Calculated properties

| Compound | Space group | System | Functional | Remark | Result | measured |
|---|---|---|---|---|---|---|
| SiP | - | sheet, +2% biaxial strain in its plane | r2SCAN | - | E$_{vac}$ − E$_{CBM}$ 4.0 eV | - |
| YCrO4 | I41/a | +1% biaxial strain in the (001) plane | PET-OMat-S (machine-learned potential) | - | E$_{strain}$ 2.019 meV per atom; half-trace of the in-plane stress tensor (compression negative) 2.566 GPa | - |
| ordered Mg$_{2}$Sn$_{0.5}$Si$_{0.5}$O$_{4}$ | F$\bar{4}$3m | - | optB88-vdW | - | lowest Γ-point phonon frequency excluding acoustic modes (imaginary reported as negative) 160.9 1/cm | - |
| AlSe$_{3}$Y | R32 | -3% biaxial strain in the (0001) plane, other dimensions held | PBEsol | - | computed band gap 1.0 eV | - |
| Co$_{2}$GeLuSi | I4mm | on the lattice of LaCo2GeSi | PBE | - | average distance from each atom to its closest neighbor 2.493 Å; mean bond length between the Lu site and its 22 nearest neighbours 3.412 Å | - |
| Ge$_{4}$Mo$_{2}$Si$_{4}$TaW | Imm2 | at 20 GPa | PBE | - | d$_{max}$ from Ge to its first coordination shell 2.680 Å; (V − V$_{0}$)/V$_{0}$ -8.702 % | - |
| La$_{4}$N$_{2}$S$_{3}$ | Pnnm | - | MACE-MPA-0+D3(BJ) (machine-learned potential) | doubtful: it relaxed to a cell whose proportions differ from the given one's by over 8% | lowest Γ-point phonon frequency excluding acoustic modes (imaginary reported as negative) 33.71 1/cm | - |
| InLiO | P4/mmm | -2.25% biaxial strain in the (001) plane | LDA+SOC | - | DOS near E$_{F}$ (about ±0.2 eV) 0.151 states/eV per atom; mean carrier speed at the Fermi energy 7.675 10⁵ m/s | - |
| HfO$_{6}$Si$_{2}$ | C2 | on the lattice of GeSi2O6 | PBE | - | computed band gap 5.2 eV | - |
| FeNi | Cm | +1% biaxial strain in the (001) plane | PBE | - | a 8.139 Å; b-axis lattice constant 3.581 Å; c lattice constant 7.023 Å; volumetric mass density 8.312 g/cc; average distance from each atom to its closest neighbor 2.481 Å; minimum distance from Fe to its nearest neighbors 2.468 Å | unstrained FeNi (tetrataenite, P4/mmm): density 8.275 g/cm³ (calculated from cell) |
| Cd2V2O7 | C2/m | -3.6% biaxial strain in the (001) plane, other dimensions held | PBE | - | orientationally averaged effective hole mass (harmonic average) 1.761 mₑ; E$_{strain}$ 22.92 meV per atom; half-trace of the in-plane stress tensor (compression negative) -7.255 GPa | - |
| HfN$_{3}$TiW | P3m1 | - | PW91 | - | DOS near E$_{F}$ (about ±0.2 eV) 0.468 states/eV per atom | - |
| ordered Hg$_{0.5}$Zn$_{0.5}$S | R$\bar{3}$m | - | LDA | without LO-TO splitting | highest optical phonon frequency at Γ 266 1/cm | - |
| ordered Mg$_{0.75}$Cd$_{0.25}$S$_{0.75}$Se$_{0.25}$ | Amm2 | - | PBE | - | volume 25 Å³/atom | - |
| Si$_{2}$WZr | Pmmm | - | PBEsol | - | volume 16 Å³/atom | - |
| AsSSb$_{3}$Te$_{5}$ | R3m | - | PBE+D3(BJ) | - | orientationally averaged effective hole mass (harmonic average) 0.147 mₑ | - |
| Nb$_{2}$O$_{9}$Pb$_{3}$Zr | P4/mmm | -1% biaxial strain in the (001) plane | LAK | - | DOS near E$_{F}$ (about ±0.4 eV) 0.285 states/eV per atom | - |
| PtSe$_{2}$ | - | two-dimensional crystal, +4% uniaxial strain in its plane, at right angles to a shortest lattice vector, other dimensions held | PET-OMAD-S+D3(BJ) (machine-learned potential) | - | E$_{strain}$ 10.86 meV per atom; in-plane uniaxial stress (+ tensile, − compressive) 2.260 N/m | - |
| SnGe | Pmna | +1% biaxial strain in the (001) plane | rSCAN | - | volume 29 Å³/atom | - |
| AsBInP | P3m1 | -1.6% biaxial strain in the (10-10) plane | LDA | - | DOS near E$_{F}$ (about ±0.2 eV) 0.081 states/eV per atom; E$_{strain}$ 6.447 meV per atom; half-trace of the in-plane stress tensor (compression negative) -3.455 GPa | - |
| BiO$_{6}$Pb$_{2}$Ta | P4/mmm | - | PBEsol | - | volume 15 Å³/atom | - |
| HfZrCrN3 | I4mm | - | WC | - | DOS near E$_{F}$ (about ±0.2 eV) 0.307 states/eV per atom; degree of spin polarisation around E$_{F}$ 4.42 %; largest local magnetic moment (spin contribution) 2.822 μB | - |
| Sn4Si4C5Ge3 | P3m1 | at 3 GPa | LDA | - | volume 16 Å³/atom | - |
| CrMo$_{5}$N$_{8}$Ti$_{2}$ | P3m1 | - | PET-OMat-S (machine-learned potential) | without LO-TO splitting | highest optical phonon frequency at Γ 627 1/cm | - |